DFT results

| crystal | symmetry | theory | remark | formation energy [eV atom⁻¹] |
|---|---|---|---|---|
| AlGa3P5Tl | R3m | PBEsol | - | -0.28 |
| HfMg14Sn | Amm2 | MACE-MPA-0 (machine-learned potential) | - | 0.00 |
| CO8Si3 | Fmm2 | r²SCAN | - | -2.42 |
| CsF2Rb | P4/mmm | PBE | - | -2.64 |
| SnGe3Te4 | Cmmm | r²SCAN | doubtful: it includes the strain energy of another functional's geometry | -0.06 |
| CoNdO6Se | P-31c | PBE+U | - | -2.01 |
| Co2O7Re2 | R-3m | PBE+U | - | -1.53 |
| ZrTa2C3 | C2/c | r²SCAN | - | -0.87 |
| SrMg2As2 | P-3m1 | PBE | - | -0.96 |
| Chevrel phase CaMo6S8 | - | LDA | - | -1.16 |
| GeRu4Si | P-6m2 | PBE | - | -0.02 |
| AsMgNa | P4/nmm | SevenNet-0 (machine-learned potential) | - | -0.65 |